DFT results

crystal, space group, theory, remark, result
WRu2O6 (110), "P-42_1m, No. 113", DFT-r2SCAN, -, workfunction 5.9 eV
ordered Sn0.25Ge0.25Si0.5, "P2/m, No. 10", DFT-r2SCAN, -, mass density 4.22 g/cm3; energy relative to competing phases 61 meV/atom; cohesion energy 4.06 eV/atom; Fermi-level density of states 0.06 per eV per atom
InHg2AgSe4, "I-42m, No. 121", r2SCAN+rVV10, -, magnetization M 0.0 μB per atom
RuFeMg2O6 (10-17), "R3, No. 146", r2SCAN+U, may be polar, surface energy 1.4 J/m2
CdOsSc2, "Pm-3m, No. 221", r2SCAN+rVV10, -, shear modulus 54 GPa; elastic modulus 141 GPa
MnTlCs2ICl5, "P4/mmm, No. 123", DFT-HSE06, -, calculated VBM–CBM gap 0.0 eV
B2 MnZn, Pm-3m, DFT-r2SCAN, -, magnetization M 0.0 μB per atom
CrTmGe, "I4/mmm, No. 139", DFT-r2SCAN, -, average volume per atom 19 A^3/atom